Simulation summary

According to optB86b-vdW, ordered NbWS<sub>1.5</sub>Se<sub>2.5</sub> (P3m1) has a density of states within about 0.4 eV of the Fermi level of 0.371 states/eV per atom. At the GGA-PBEsol level, Ti<sub>3</sub>Mo<sub>3</sub>Co<sub>7</sub> (R3m) (under biaxial strain of +0.75% in the (11-20) plane) shows a density of states within about 0.4 eV of the Fermi level of 1.226 states/eV per atom, an energy relative to the unstrained cell of 1.786 meV/atom and a mean in-plane stress, positive in tension of 3.400 GPa. At the WC level, thiospinel CuCo<sub>2</sub>S<sub>4</sub> shows a density of states within about 0.4 eV of the Fermi level of 0.487 states/eV per atom. At the DFT-LDA level, Zr<sub>10</sub>Al<sub>6</sub>O (P-31m) (under biaxial strain of -3.6% in the (11-20) plane) shows a density of states within about 0.4 eV of the Fermi level of 0.789 states/eV per atom. According to GGA-PBE, cattierite (CoS<sub>2</sub>) has a density of states within about 0.4 eV of the Fermi level of 0.494 states/eV per atom, a spin polarisation near the Fermi level of 44.45 % and a largest spin moment on one atom of 0.855 μB. Experiment gives it an ordered moment of 0.9 μB (pyrite type, for Co, neutron diffraction and NMR). At the rev-vdW-DF2 level, Pb2Si4C3Ge3 (P3m1) shows a density of states within about 0.4 eV of the Fermi level of 0.255 states/eV per atom. According to DFT-LDA, Hf<sub>2</sub>Si<sub>4</sub>C<sub>3</sub>Ge<sub>3</sub> (P3m1) has a density of states within about 0.4 eV of the Fermi level of 0.286 states/eV per atom. At the TPSS level, Co<sub>9</sub>S<sub>8</sub> (Fm-3m) shows a density of states within about 0.4 eV of the Fermi level of 0.428 states/eV per atom. According to GGA-PBE, WVO4 (Pmma) (-1% uniaxial strain along [100]) has a density of states within about 0.4 eV of the Fermi level of 0.516 states/eV per atom, a spin polarisation near the Fermi level of 29.38 %, a largest spin moment on one atom of 1.390 μB, an energy relative to the unstrained cell of 0.214 meV/atom and a uniaxial stress, positive in tension of -0.339 GPa. According to GGA-PBEsol, HfTiV2O8 (C222) (-1.5% biaxial strain in the (010) plane, other dimensions held) has a density of states within about 0.4 eV of the Fermi level of 0.415 states/eV per atom, a spin polarisation near the Fermi level of 86.94 %, a largest spin moment on one atom of 0.933 μB, an energy relative to the unstrained cell of 9.381 meV/atom and a mean in-plane stress, positive in tension of -8.528 GPa. At the r²SCAN+rVV10 level, HfTi3Si4 (P21/m) (+3% biaxial strain in the (001) plane) shows a density of states within about 0.4 eV of the Fermi level of 0.394 states/eV per atom. At the GGA-PBEsol level, ZrTaNb<sub>4</sub>N<sub>6</sub> (P3m1) (under biaxial strain of -0.75% in the (0001) plane) shows a density of states within about 0.4 eV of the Fermi level of 0.240 states/eV per atom, an energy relative to the unstrained cell of 2.912 meV/atom and a mean in-plane stress, positive in tension of -5.622 GPa.